Simulation summary

Within hybrid DFT (HSE06), the F–Al complex (F(i)–Al(Ga)) in hexagonal gallium mononitride (charge 0, spin 1/2, about Cs symmetry, nucleus: Ga with 4 N at 1.94 to 1.95 Å, 1.94 Å from the atom with the most spin, mean of 2 alike) (remark: this charge is never the stable one) is found to have a ⁶⁹Ga quadrupolar coupling constant C_Q of 18.6 MHz, an EFG asymmetry parameter η of 0.77, a spin density integrated over the atom's Voronoi cell of -0.006 electrons, a local s-channel spin population (PAW-sphere projection) of -0.004 electrons, a p-projected spin magnetization within the atom's PAW sphere of -0.009 electrons and an atomic d spin population ρ_d (PAW sphere) of 0.003 electrons.
Within hybrid DFT (HSE06), the Ti–F complex (TiGa–FO) in beta-gallium sesquioxide (C2/m) (charge +1, spin 1/2, on the O site with 3 Ga at a mean 1.91 Å and the Ga site with 6 O at a mean 2.00 Å, about C1 symmetry, nucleus: Ga with 4 O at 1.82 to 1.87 Å, 3.39 Å from the atom with the most spin) is found to have a ⁶⁹Ga quadrupolar coupling constant C_Q of 16.7 MHz, an EFG asymmetry parameter η of 0.62, a spin density integrated over the atom's Voronoi cell of 0.002 electrons, a local s-channel spin population (PAW-sphere projection) of 0.001 electrons and a p-projected spin magnetization within the atom's PAW sphere of 0.001 electrons.